When a Ga atom (neighbours O at 1.92, 1.94, 1.99 and 1.99 Å; H at 1.66 Å; nearest metal Zn at 2.71 Å; 1.66 Å from the defect) at an O vacancy holding one H (charge -1; as H on metal; the missing O was bonded to 1 In, 1 Ga and 2 Zn; nearest metals Zn at 1.7 Å, Ga at 2.0 Å, Zn at 2.3 Å, In at 2.5 Å and Zn at 3.2 Å) in low-density amorphous InGaZnO4 (4.75 g/cm³) is calculated with r2SCAN meta-GGA (remark: such values missed their lab check; a learned potential made the glass; it may ionize in a larger cell; metals trap two of the electrons, and in HSE06 such forms are almost never as stable as charge +1), the nuclear quadrupole coupling constant C_Q of ⁷¹Ga is 13.6 MHz and the ηQ is 0.36.

When TiI4 adsorbed on amorphous SiO2 with 4.1 OH per nm² (1.45 nm² cell) is calculated with optB88-vdW//r2SCAN+rVV10 (remark: not checked against measurements; one patch of a glass that a learned potential made; the slab has a lower form), the adsorption energy of the intact molecule, negative when bound is -0.82 eV.